Computed values

- Sr2EuTe3 (space group P-3m1): r²SCAN+rVV10 shifted to the HSE06 gap n⊥c (λ = 589 nm) 2.40, refractive index along the c axis at 589 nm 2.43
- Mg2PdIn8 (space group P4/mmm): r2SCAN σ_abs/V for a small spherical nanoparticle in water at λ = 400–700 nm 5.5 μm²/μm³, σ_abs/V for a small spherical nanoparticle in water at λ = 700–1350 nm 1.5 μm²/μm³
- La6Si2Bi (space group Immm): r2SCAN number of 6s electrons per bismuth atom in filled states 1.6, occupied Bi 6s band center relative to the Fermi level -10.97 eV, number of 6p electrons per bismuth atom in filled states 3.6, occupied Bi 6p band center relative to the Fermi level -2.60 eV
- Li3SmDy2Se6 (space group C2/m): r2SCAN mean Bader atomic volume of lithium 4.1 Å3, mean Bader atomic volume of samarium 18.1 Å3, mean Bader atomic volume of dysprosium 16.2 Å3, mean Bader atomic volume of selenium 36.4 Å3
- SrAu5Ga2 (space group Immm): r2SCAN density of states at the Fermi energy 0.36 per eV per atom
- CuV2S4 (space group F-43m): r2SCAN mean atoms-in-molecules (AIM) charge on Cu 0.62 e, mean atoms-in-molecules (AIM) charge on V 1.57 e, mean atoms-in-molecules (AIM) charge on S -0.94 e
- KHg2MnBr8 (space group P-1): r²SCAN+U+rVV10 closest Mn–Br contact distance 2.44 Å, closest Hg–Br contact distance 2.61 Å, closest K–Br contact distance 3.24 Å
- AgNbS2 (space group P6_3/mmc): r2SCAN S-site Vzz 3.76 ×10²¹ V/m², EFG asymmetry parameter η at the S site 0.00, magnitude of the S quadrupole coupling constant 6.31 MHz, highest NQR transition frequency for S 3.15 MHz
- Ag5Cl5F2 (space group C2/m): r2SCAN second-order elastic constant C11 46.9 GPa, second-order elastic constant C12 38.2 GPa, second-order elastic constant C13 25.6 GPa, second-order elastic constant C22 74.3 GPa, second-order elastic constant C23 26.6 GPa, second-order elastic constant C33 39.6 GPa
- CH5SeSBr3 (space group P1): r²SCAN+rVV10 shifted to the HSE06 gap refractive index at 589 nm nearly parallel to a* 0.45, refractive index at 589 nm at 13° to the c axis 2.24, refractive index at 589 nm in a direction 16° from the b axis 2.56
- Ti2Ni2Pd (space group P4/mbm): r2SCAN spectral position of the reflectivity minimum 660 nm, R_min at the reflectivity dip 48 %
- NaMoO2(PO4) (space group P2_1/c): r2SCAN mean Bader atomic volume of sodium 9.2 Å3, mean Bader atomic volume of molybdenum 8.9 Å3, mean Bader atomic volume of phosphorus 2.7 Å3, mean Bader atomic volume of oxygen 15.5 Å3
- SrNi10P6 (space group Pnma): r2SCAN CIELAB lightness L* 78, CIELAB a* 1, b* coordinate in CIELAB colour space 6, CIE 1976 a,b chroma 6
- Zr2TiS6 (space group C2/m): r²SCAN+rVV10 pressure coefficient of the band gap dE_g/dP -132 meV/GPa, computed dE_g/d ln V 3.98 eV, computed slope of the minimum direct gap vs. ln(V/V0) 3.78 eV, bulk modulus of elasticity 30.2 GPa
- C7H11KO9S (space group P-1): r²SCAN+rVV10 effective mass of holes in the b direction 5.8 m_0
- VS2 (space group P-6m2): r²SCAN+rVV10 formation energy -1.03 eV/atom